formula	space group	functional	result
Cu2PdO4 (copper palladium oxide)	P-1	r2SCAN	rms displacement at 298 K (Cu, a) 0.076 Å; rms displacement at 298 K (Cu, b) 0.069 Å; rms displacement at 298 K (Cu, c) 0.073 Å; rms displacement at 298 K (Pd, a) 0.057 Å; rms displacement at 298 K (Pd, b) 0.059 Å; rms displacement at 298 K (Pd, c) 0.056 Å
InTaO4	C2/m	r2SCAN	rms displacement at 298 K (In, a) 0.086 Å; rms displacement at 298 K (In, b) 0.067 Å; rms displacement at 298 K (In, c) 0.073 Å; rms displacement at 298 K (Ta, a) 0.080 Å; rms displacement at 298 K (Ta, b) 0.061 Å; rms displacement at 298 K (Ta, c) 0.069 Å
Y3AlO6 (yttrium aluminum oxide)	R-3	r2SCAN	rms displacement at 298 K (Y, c) 0.066 Å; rms displacement at 298 K (Y, perpendicular to c) 0.059 Å; rms displacement at 298 K (Al, c) 0.068 Å; rms displacement at 298 K (Al, perpendicular to c) 0.064 Å; rms displacement at 298 K (O, c) 0.077 Å; rms displacement at 298 K (O, perpendicular to c) 0.072 Å
LaBiIn2Te4 (lanthanum bismuth indium telluride)	P2/m	r2SCAN+rVV10	rms displacement at 298 K (In, a) 0.166 Å; rms displacement at 298 K (In, b) 0.154 Å; rms displacement at 298 K (In, c) 0.168 Å; rms displacement at 298 K (Te, a) 0.128 Å; rms displacement at 298 K (Te, b) 0.113 Å; rms displacement at 298 K (Te, c) 0.134 Å
SrFeF5 (strontium iron fluoride)	C2/c	r2SCAN+U	rms displacement at 298 K (F, a) 0.162 Å; rms displacement at 298 K (F, b) 0.162 Å; rms displacement at 298 K (F, c) 0.155 Å
KN5 (potassium nitride)	Pnma	r2SCAN	rms displacement at 298 K (K, a) 0.174 Å; rms displacement at 298 K (K, b) 0.151 Å; rms displacement at 298 K (K, c) 0.172 Å; rms displacement at 298 K (N, a) 0.198 Å; rms displacement at 298 K (N, b) 0.171 Å; rms displacement at 298 K (N, c) 0.194 Å
SrTiGeO5	P21/c	r2SCAN	rms displacement at 298 K (Sr, a) 0.099 Å; rms displacement at 298 K (Sr, b) 0.070 Å; rms displacement at 298 K (Sr, c) 0.121 Å; rms displacement at 298 K (Ti, a) 0.073 Å; rms displacement at 298 K (Ti, b) 0.068 Å; rms displacement at 298 K (Ti, c) 0.068 Å
β-MnO2	-	r2SCAN+U	rms displacement at 298 K (Mn, c) 0.046 Å; rms displacement at 298 K (Mn, perpendicular to c) 0.051 Å; rms displacement at 298 K (O, c) 0.057 Å; rms displacement at 298 K (O, perpendicular to c) 0.070 Å
BaCoSe2O6	Pnma	r2SCAN+U	rms displacement at 298 K (Ba, a) 0.097 Å; rms displacement at 298 K (Ba, b) 0.099 Å; rms displacement at 298 K (Ba, c) 0.124 Å; rms displacement at 298 K (Co, a) 0.086 Å; rms displacement at 298 K (Co, b) 0.083 Å; rms displacement at 298 K (Co, c) 0.094 Å
BaTeF6	Fdd2	r2SCAN	rms displacement at 298 K (F, a) 0.179 Å; rms displacement at 298 K (F, b) 0.190 Å; rms displacement at 298 K (F, c) 0.162 Å
fergusonite NbYO4	-	r2SCAN	rms displacement at 298 K (Y, a) 0.067 Å; rms displacement at 298 K (Y, b) 0.065 Å; rms displacement at 298 K (Y, c) 0.068 Å; rms displacement at 298 K (Nb, a) 0.063 Å; rms displacement at 298 K (Nb, b) 0.069 Å; rms displacement at 298 K (Nb, c) 0.059 Å
PbIBr	Pnma	r2SCAN+rVV10	rms displacement at 298 K (Pb, a) 0.164 Å; rms displacement at 298 K (Pb, b) 0.161 Å; rms displacement at 298 K (Pb, c) 0.179 Å; rms displacement at 298 K (I, a) 0.145 Å; rms displacement at 298 K (I, b) 0.137 Å; rms displacement at 298 K (I, c) 0.144 Å